Mn3Rh, slab model of the (111) surface, ca. 8 Å thick; HSEsol; computed band gap: 0.00 eV
Ti8C3N2 (C2/m), neutral C on the N site, 26-atom host supercell; LDA; density of states within about 0.4 eV of the Fermi level: 0.475 states/eV per atom
cubic potassium bismuthide, Sb at the Bi position, 1 in every 8 substituted; vdW-DF3-opt2; computed widest gap near the Fermi level: 0.233 eV; computed gap between filled and empty levels: 0.233 eV
MnB2 (manganese diboride) (P6/mmm), neutral B vacancy defect, 24-atom host supercell, Mn-rich regime; r²SCAN (remark: doubtful: it includes the strain energy of another functional's geometry); formation energy: 0.30 eV
La2Pd4InAl (P-3m1), (10-10) surface plane, t_film = 11.7 Å; WC (remark: doubtful: it includes the strain energy of another functional's geometry); surface energy: 1.52 J/m2
Nb4NiPt (P4mm); vdW-DF3-opt2; volume: 16.2 Å³/atom
FeIrCo4 (Pmmm); PBEsol+DMFT (remark: not the ground state); largest lasting moment of a d shell in the paramagnet: 1.644 μB; largest instantaneous moment of a d shell: 2.332 μB; mass enhancement of the quasiparticles: 2.262
MoMn2Al (P4/mmm), (110) surface plane, t_film = 6.2 Å; GGA-PBEsol (remark: doubtful); surface energy: 2.56 J/m2